Formula  System  Theory  Remark  Result
transition state of the gas-phase silylation Rh(hfac)(CO)2 + Si2H6 → Rh(SiH3)(CO)2 + SiH3OC(CF3)(CHC(CF3)(O))  singlet path, step 2 of 2; hfac: hexafluoroacetylacetonate  ωB97X-D3(BJ)  -  d(Rh–O) for the bond broken by the reaction 2.09 Å; Rh–O Mayer BO (bond cleaved in the reaction) 0.26; distance between the two Si atoms of the breaking bond 2.99 Å; Mayer index for the Si–Si bond that undergoes scission 0.15; r_Rh–Si (bond formed during the reaction) 2.35 Å; Mayer bond order of the new Rh–Si bond made by the reaction 0.81
transition state of the gas-phase ligand exchange Rh(C2H4)2(acac) + AlH3 → RhH(C2H4)2 + AlH2(acac)  singlet path, step 2 of 2; acac: acetylacetonate  ωB97X-D3(BJ)  -  d(Rh–O) for the bond broken by the reaction 2.42 Å; Rh–O Mayer BO (bond cleaved in the reaction) 0.20; d(Al–H) for the bond broken by the reaction 1.77 Å; Al–H Mayer BO (bond cleaved in the reaction) 0.48; r_Rh–H (bond formed during the reaction) 1.67 Å; Mayer bond order of the new Rh–H bond made by the reaction 0.47
gaseous Rh(OH)⁻  doublet, anion of: hydroxorhodium  ωB97X-D3(BJ)  a ground state's spin is unsure  d(Rh–O) 2.012 Å